Within r2SCAN0, Ag2CdSnSe4 (Fmm2) is found to have a computed bandgap of 1.6 eV. LiVRuSi (F-43m) was studied in r2SCAN0, where its computed bandgap equals 1.9 eV. Within mBEEF, AuRh7 (Fm-3m) is found to have a formation energy of 0.1 eV per atom. Ag2MgS2 (P2_1/c) was studied in PET-OMAD-S (machine-learned potential) (remark: without LO-TO splitting), where its ω_max(Γ) equals 361 cm-1. Fe3Rh4Si (I4/mmm) was studied in DFT-PBEsol (remark: doubtful: it relaxed to a cell whose proportions differ from the given one's by over 8%), where its DOS within ~0.4 eV of E_F equals 0.773 states/eV per atom and its largest atomic spin magnetic moment equals 3.021 Bohr magnetons. Within r2SCAN+D3(BJ), V2Sn2S3Se5 (P3m1) (collinear AFM, moments changing sign from one (10-10) plane to the next) (remark: doubtful: it includes the strain energy of another functional's geometry) is found to have an energy relative to the ferromagnetically initialized configuration of 55.05 meV per V atom. Within PET-OMat-S (machine-learned potential), Co5Ga4Al (P4/mmm) (-1.5% strain applied along the [110] axis) is found to have a mean atomic volume of 12 Å³/atom. C2HgN2Se2 (P2_1/c) (-3% strain applied along the [010] axis) was studied in rVV10, where its mean atomic volume equals 21 Å³/atom. In2GaPSb2 (I-4m2) was studied in MACE-MPA-0 (machine-learned potential), where its G_VRH equals 22.17 GPa, its Young's modulus (Voigt–Reuss–Hill average) equals 57.91 GPa, its elastic stiffness c11 equals 84.74 GPa, its elastic stiffness c12 equals 23.16 GPa, its elastic stiffness c13 equals 40.92 GPa and its elastic stiffness c33 equals 67.53 GPa. Within rVV10, NbMoSe4 (Amm2) is found to have a mean atomic volume of 22 Å³/atom. Ir3Co4Rh (P4mm) (at 1.5 gigapascals) was studied in DFT-r2SCAN, where its mean atomic volume equals 13 Å³/atom. In experiments on UCu2Ge2 (I4/mmm), the ordered moment is 1.6 μB (ThCr2Si2 type, for U). Within DFT (LDA), UCu2Ge2 (I4/mmm) is found to have a DOS within ~0.2 eV of E_F of 1.592 states/eV per atom, a spin polarization ratio near the Fermi energy of 78.47 % and a largest atomic spin magnetic moment of 2.070 Bohr magnetons. TlInCl6 (C2) (ε_biax = -2.4% in the (001) plane) was studied in HSE06+D3, where its a-axis length equals 6.397 angstrom, its unit-cell edge length b equals 11.07 angstrom, its c-axis lattice parameter equals 6.596 angstrom, its ρ equals 3.989 g/cc, its mean NN distance equals 2.529 angstrom and its shortest Cl nearest-neighbour distance equals 2.520 angstrom. Within DFT-r2SCAN, MnBi2S4 (C2/m) (spins alternating (001) planes) is found to have a mean atomic volume of 24 Å³/atom. CS2 (Pbcn) (at 0.5 gigapascals) was studied in rVV10, where its m_h* (harmonic average over directions) equals 0.927 mₑ. Within DFT-PBEsol, Zr4Ru2NiGa (R-3m) (+1.6% strain applied along the [0001] axis) is found to have a DOS within ~0.2 eV of E_F of 0.783 states/eV per atom, an energy difference ΔE with respect to the unstrained lattice of 1.289 meV/atom and a uniaxial normal stress (compression negative) of 1.539 GPa. Within N12, CaZrN2 (P4/mmm) (P2/m-type order, 67% pairs of dissimilar atoms) is found to have a DOS within ~0.4 eV of E_F of 0.185 states/eV per atom. SrCoInF7 (C2/c) was studied in PBE+U, where its largest atomic spin magnetic moment equals 2.780 Bohr magnetons. CrMo3C2N2 (P3m1) was studied in WC, where its DOS within ~0.2 eV of E_F equals 0.387 states/eV per atom. Within r2SCAN+rVV10, Sn6CO2 (P-31m) is found to have a mean atomic volume of 20 Å³/atom. Within DFT-PBEsol, ScPd5Al4 (P4/mmm) is found to have an incompressibility of 157 GPa. In2MnZnF6 (Fm-3m) was studied in PBEsol+U (remark: without LO-TO splitting), where its ω_max(Γ) equals 478 cm-1. LiSc4Ir2 (R-3m) was studied in DFT-HSE06, where its incompressibility equals 103 GPa. Sc5MnPd4 (P4/mmm) (ferromagnetic order) was studied in PBEsol+SOC (remark: doubtful), where its largest atomic spin magnetic moment equals 1.373 Bohr magnetons.